{"compound": "NbSiTa (110) surface", "space_group": "Fmmm, #69", "system": "4.4 Å film", "method": "r²SCAN", "density of states within about 0.2 eV of the Fermi level [states/eV per atom]": 0.654}
{"compound": "FeMnSi", "space_group": "P-62m, #189", "method": "r²SCAN", "density of states within about 0.2 eV of the Fermi level [states/eV per atom]": 0.552, "spin polarisation near the Fermi level [%]": -55.22, "shear modulus (Hill average) [GPa]": 85.81, "Young's modulus (Hill average) [GPa]": 219.0, "elastic constant C11 [GPa]": 292.6, "elastic constant C12 [GPa]": 96.53}
{"compound": "WMoRu6", "space_group": "P-3m1", "system": "(10-11) surface, 8.3 Å film", "method": "r2SCAN+SOC", "density of states within about 0.2 eV of the Fermi level [states/eV per atom]": 1.028}
{"compound": "full-Heusler GaRu2V (110) surface", "system": "6.3 Å film", "method": "GGA-PBEsol", "density of states within about 0.2 eV of the Fermi level [states/eV per atom]": 0.927}
{"compound": "Sc4Ru3Si", "system": "(110) film, about 9 Å thick (on the ordered crystal's own axes), with Ir for the outermost Ru", "method": "r²SCAN", "remark": "doubtful", "density of states within about 0.2 eV of the Fermi level [states/eV per atom]": 0.653}
{"compound": "IrB", "space_group": "P-6m2", "system": "(11-20) surface, 4.5 Å film", "method": "HSE", "density of states within about 0.2 eV of the Fermi level [states/eV per atom]": 0.381}
{"compound": "AgAu2Zn4 (0001) surface", "space_group": "R-3m, #166", "system": "20.7 Å film", "method": "HSE12s", "density of states within about 0.2 eV of the Fermi level [states/eV per atom]": 0.247}
{"compound": "TaNbCSe2", "space_group": "P3m1", "system": "sheet, 1 layer", "method": "rev-vdW-DF2", "remark": "doubtful", "density of states within about 0.2 eV of the Fermi level [states/eV per atom]": 0.230}